Calculated properties

Crystal; Case; Method; Remark; Infrared intensity per cell for polarization perpendicular to the surface [km/mol]
bare Si(001)-2×1; band of the antisymmetric stretch of H bonded to two Si (one mode per cell) at the reacting site after the step Si2H6(g) → Si2H5* + H* (at the two atoms of one dimer (bare Si and bare Ge)), cell covering 2.4 square nanometres; r2SCAN+rVV10; "not checked against measurements; this method's intensities are noisy on Si and Ge, and weak ones by twofold or more; the product may have lower forms"; 110